Computed values

OH-terminated α-Al$_{2}$O$_{3}$(0001) with a bridging OH density of 15.3 nm⁻², ordered monolayer of the silanetriol C10H7F17O3Si (O-H* + R-Si(OH)3 → O-Si(OH)2R* + H2O, R = 1H,1H,2H,2H-perfluorodecyl), molecules packed at 2.56 per nm², 1 to a cell by r2SCAN+rVV10 on rev-vdW-DF2 geometries (remark: not checked against measurements; the silanes aren't cross-linked) -> energy of reaction per attached molecule starting from the unfunctionalised substrate and the gas (negative if downhill) -1.27 eV
pristine W(110), ordered monolayer of the amine C4H11N (R-NH2 → RNH2*, R = butyl), molecules packed at 3.54 per nm², 1 to a cell by optB88-vdW on rev-vdW-DF2 geometries (remark: not checked against measurements) -> energy of reaction per attached molecule starting from the unfunctionalised substrate and the gas (negative if downhill) -1.58 eV